Calculated properties

Within WC, substitutional gallium on the zinc site (Ga_Zn) in ZnTa4C2P (space group P-6m2) (1/4 substitution) (remark: doubtful: it includes the strain energy of another functional's geometry) is found to have a substitution energy of -0.73 eV.